Compound, Symmetry, System, Theory, Remark, Result
ordered Ga₀.₇₅Al₀.₂₅Sb, C222₁, "neutral Ga-site vacancy (site 1 of 2), 32 atoms per supercell, pure elements as reference", r²SCAN+D3(BJ)-ATM, doubtful, formation energy E_f 2.79 eV
BaCoF₆, R3̄m, "(112̄0) facet, t_film = 3.6 Å", r²SCAN+rVV10, -, maximum atom-resolved spin moment 3.463 Bohr magnetons
SrAu₄Zn₆, P6̄m2, -, HSE06 hybrid DFT, -, mean density of states in a window of roughly ±0.4 eV centred on E_F 0.325 states/eV per atom
MgZn₅SSe₅, Cm, -, HSE06 hybrid DFT, -, calculated largest E_g near the Fermi energy 2.683 eV; calculated ε(lowest unoccupied) − ε(highest occupied) 2.683 eV